At the DFT-PBEsol level, a Ca_Te center in β-TeO3 (1/8 substitution) shows a net spin magnetic moment per cell of 4 Bohr magnetons and a largest atomic spin magnetic moment of 0.386 Bohr magnetons.
At the HSE06+D3(BJ) level, a neutral V_Te center (site 1 of 3) in triclinic SbGaTe3 [P-1, #2] (30-atom cell, μi = μi(pure element)) (remark: doubtful: it includes the strain energy of another functional's geometry) shows a formation energy E_f of 1.78 eV.
At the DFT-HSE06 level, a (10-10)-oriented surface of rhombohedral GaZnNi2Sc4 [R-3m, #166] (5.3 Å thin film) shows a density of states within about 0.2 eV of the Fermi energy of 0.643 states/eV per atom.
According to DFT-PBEsol, a Ta_Mo center (site 1 of 2) in triclinic Mo2Hg2O7 [P-1, #2] (1/8 substitution) has an energy of substitution of -0.98 eV.